DFT results

Formula & Symmetry & System & Functional & Density [g/cm³] & Cohesive energy [eV/atom] & States at Fermi level [per eV per atom] \\
\hline
Ti$_{36}$B & P$\bar{3}$m1 & spin-restricted & DFT (r2SCAN) & 4.55 & 4.72 & 0.802 \\